{"compound": "tetragonal Rh₂Au₂CSe", "space_group": "P4mm", "method": "rev-vdW-DF2", "formation enthalpy [eV atom⁻¹]": 0.7}
{"compound": "PtPb4C4Sn", "space_group": "P3m1", "method": "PET-OMat-S (machine-learned potential)", "formation enthalpy [eV atom⁻¹]": 1.1}
{"compound": "tetragonal ScAsO₄ (scandium arsenate)", "space_group": "I4̄", "method": "revPBE+D3(BJ)-ATM", "formation enthalpy [eV atom⁻¹]": -2.0}
{"compound": "β-NiZn", "space_group": "Pm3̄m", "method": "PBEsol", "formation enthalpy [eV atom⁻¹]": -0.3}
{"compound": "Au3Ag3Sb2", "space_group": "P-6m2", "method": "LAK", "remark": "doubtful: it includes the strain energy of another functional's geometry", "formation enthalpy [eV atom⁻¹]": 0.2}
{"compound": "La2BiAlO6", "space_group": "Fm-3m", "method": "PBEsol", "formation enthalpy [eV atom⁻¹]": -2.5}
{"compound": "Ni4GeSi3", "space_group": "R3", "method": "PW91", "remark": "doubtful: it includes the strain energy of another functional's geometry", "formation enthalpy [eV atom⁻¹]": -0.3}
{"compound": "rhombohedral SbGaSe₂Te", "space_group": "R3m", "method": "PET-MAD-S 1.6 (machine-learned potential)", "remark": "doubtful: it includes the strain energy of another functional's geometry", "formation enthalpy [eV atom⁻¹]": -0.3}
{"compound": "hexagonal BaZrS₃ (barium zirconium sulfide)", "space_group": "P6₃/mmc", "method": "PBEsol", "formation enthalpy [eV atom⁻¹]": -1.8}
{"compound": "Ga2AlAs3", "space_group": "Cc", "method": "PBEsol", "formation enthalpy [eV atom⁻¹]": -0.3}
{"compound": "cubic YScO₃ (yttrium scandate)", "space_group": "Pm3̄m", "method": "WC", "remark": "doubtful: it includes the strain energy of another functional's geometry", "formation enthalpy [eV atom⁻¹]": -3.4}
{"compound": "GdFe2Ni6Si3", "space_group": "C2/c", "method": "PBE+U", "formation enthalpy [eV atom⁻¹]": -0.5}